- CHCHC(O)CHCHC* + O* -> CCHCHC(O)CHC* + OH* on Mo (110): r2SCAN+rVV10//rev-vdW-DF2 (remark: not checked against measurements) ΔEr (each adsorbed species calculated separately) 0.89 eV
- CH* dissociation to C* and H* on the Ni/Si termination of NiSi(111): RPBE//rev-vdW-DF2 (remark: not checked against measurements; the surface itself rearranges) ΔEr (each adsorbed species calculated separately) 0.43 eV
- rearrangement of adsorbed Ta(NH3)Br3 to adsorbed Ta(HBr)(NH2)Br2 on the N-terminated (10-11) surface of ε-TaN: r2SCAN+rVV10//rev-vdW-DF2 (remark: this method puts whole depositions too far uphill) ΔEr (each adsorbed species calculated separately) 1.61 eV
- CHCHCHCHCH* + O* -> CHCHCHCHC* + OH* on Ru (0001): optB88-vdW//rev-vdW-DF2 (remark: not checked against measurements) ΔEr (each adsorbed species calculated separately) 0.23 eV